Formula & System & Functional & Remark & Result \\
\hline
Si(111):H with one H per top Si & etch step (*Si)GeI3 + I2(g) → *SiI + GeI4(g) (I2 breaking the last Ge-Si back bond), 1.15 nm² surface cell & ωB97M-V//r²SCAN+rVV10 & not checked against measurements; crowded by its periodic images & energy of adsorption before the reaction step (negative if bound) -0.54 eV \\
(101) surface of α-cristobalite SiO2 with 4.9 Q³ silanols per nm² & reaction O-GaMe2* + H → O-GaMe(CH2)* + H2 (hydrogen abstraction by a radical; following O-H* + GaMe3 → O-GaMe2* + CH4; the grafted Ga is bonded to one O and one OH of the surface), 1.63 nm² supercell & RPBE//r²SCAN+rVV10 & not checked against measurements; no other adsorption site was searched & energy change on reactant adsorption (adsorbed minus separated) 0.04 eV \\
otherwise H-covered Si(001)-2×1 & reaction H2O(g) → OH* + H* (dissociative adsorption; OH goes to the Si atom and H to the Ge atom) at the two atoms of one dimer (bare Si and bare Ge), 2.36 nm² cell & ωB97M-V//r²SCAN+rVV10 & not checked against measurements & energy of adsorption before reaction, with negative values for bound states -0.88 eV; overall reaction energy, from the separated reactants to the product -2.52 eV \\